DFT results

Sc3S2(0001) surface [R-3c], slab thickness = 11.7 Å; DFT (PBEsol); specific surface energy 1.32 J m-2
CaMgS2(0 0 1) surface [Cmcm], slab thickness = 8.2 Å; HSE06 hybrid DFT; specific surface energy 0.32 J m-2
HfMnIr2(1 1 0) surface [Fm-3m], slab thickness = 8.9 Å; r2SCAN meta-GGA; specific surface energy 2.24 J m-2
Ca2Rh(1 0 0) surface [I4/mcm], slab thickness = 10.4 Å; PET-MAD-S 1.6 (machine-learned potential); specific surface energy 0.59 J m-2